Calculated properties

## TiW5Sb2 (P-4m2)
MACE-MPA-0 (machine-learned potential) results
elastic modulus C44: 49.78 GPa
Poisson's ratio (Voigt–Reuss–Hill average): 0.397
polycrystalline longitudinal sound velocity: 5.123 km s⁻¹
polycrystalline shear wave velocity: 2.121 km s⁻¹
θD from elastic constants: 278.6 K